Ba4As2ClBr [P2/m], on the lattice of Sr4As2ClBr by PBEsol -> computed bandgap 0.5 eV